Calculated properties

| crystal | symmetry | system | theory | result |
|---|---|---|---|---|
| RuCoCdAl | P4mm | - | revPBE | density of states within about 0.2 eV of the Fermi level 1.004 states/eV per atom; mean Fermi velocity 2.894 10⁵ m/s; spin polarisation near the Fermi level -47.92 %; largest spin moment on one atom 0.915 μB |
| C15 NbCr2 | Fd-3m | +1% biaxial strain in the (111) plane | GGA-PBEsol | density of states within about 0.2 eV of the Fermi level 1.080 states/eV per atom; energy relative to the unstrained cell 2.683 meV/atom; mean in-plane stress, positive in tension 3.208 GPa |
| FeCo$_3$PtNi$_3$ | P$\bar{4}$m2 | -0.8% strain applied along the [001] axis | GGA-PBEsol | density of states within about 0.2 eV of the Fermi level 1.015 states/eV per atom; spin polarisation near the Fermi level -61.37 %; largest spin moment on one atom 2.661 μB; energy relative to the unstrained cell 0.361 meV/atom; uniaxial stress, positive in tension -1.397 GPa |
| V2RuCoSi2 | R-3m | -1.5% biaxial strain in the (0001) plane | GGA-PBE | density of states within about 0.2 eV of the Fermi level 0.893 states/eV per atom |
| PtPdMg2 | C2/m | - | GGA-PBE | density of states within about 0.2 eV of the Fermi level 0.403 states/eV per atom; mean Fermi velocity 7.252 10⁵ m/s |
| Mn$_2$GaB | Pmn2$_1$ | - | r²SCAN | density of states within about 0.2 eV of the Fermi level 0.447 states/eV per atom; spin polarisation near the Fermi level -32.75 %; largest spin moment on one atom 2.710 μB |
| WTiGe$_2$ | Pmm2 | -2.25% uniaxial deformation along [001], cell otherwise fixed | GGA-PBEsol | density of states within about 0.2 eV of the Fermi level 0.400 states/eV per atom; mean Fermi velocity 6.020 10⁵ m/s; energy relative to the unstrained cell 6.344 meV/atom; uniaxial stress, positive in tension -5.854 GPa |
| Ti2NiCu | P21/m | +0.75% uniaxial strain along [001] | GGA-PBE | density of states within about 0.2 eV of the Fermi level 0.664 states/eV per atom |
| Hf$_2$ZrC$_3$ | I4/mmm | at the lattice parameters of Hf$_2$TiC$_3$ | optB88-vdW | density of states within about 0.2 eV of the Fermi level 0.129 states/eV per atom |
| Mg$_2$CuGe | F$\bar{4}$3m | - | r²SCAN | density of states within about 0.2 eV of the Fermi level 0.404 states/eV per atom; mean Fermi velocity 9.437 10⁵ m/s |
| Li$_3$In$_2$ | R$\bar{3}$m | - | optB88-vdW | density of states within about 0.2 eV of the Fermi level 0.221 states/eV per atom |
| TaNbVC$_2$ | R3m | - | GGA-PBE | density of states within about 0.2 eV of the Fermi level 0.399 states/eV per atom |
| Zr2Ti2NbN5 | Immm | - | GGA-PBE | density of states within about 0.2 eV of the Fermi level 0.406 states/eV per atom |
| Mg$_3$Sb$_2$P$_4$ | P$\bar{4}$3m | - | GGA-PBE | density of states within about 0.2 eV of the Fermi level 0.221 states/eV per atom |
| PbCdZrTe$_4$ | R3m | - | rev-vdW-DF2 | density of states within about 0.2 eV of the Fermi level 0.351 states/eV per atom |
| Hf$_2$PtZn | P4mm | - | DFT-LDA | density of states within about 0.2 eV of the Fermi level 0.596 states/eV per atom; mean Fermi velocity 3.976 10⁵ m/s |